First-principles data

A Ga atom (bonded to 4 O; 3.05 Å from the defect) at interstitial H (charge +1; as a hydroxyl; nearest metals In at 2.6 Å, In at 2.6 Å, In at 3.0 Å, Ga at 3.0 Å and Zn at 3.3 Å) in a-InGaZnO4 at a low density of 4.75 g/cm³ was studied in r²SCAN (remark: not checked against measurements; a learned potential made the glass; without the cell's charged background, about 0.2 eV higher per unit of positive charge; with the core hole its sign may differ), where its initial-state Ga 1s binding-energy shift (relative to its element's mean in the defect-free film) equals 0.02 eV and its initial-state Ga 1s binding-energy shift (relative to the same atom without the defect) equals 0.18 eV.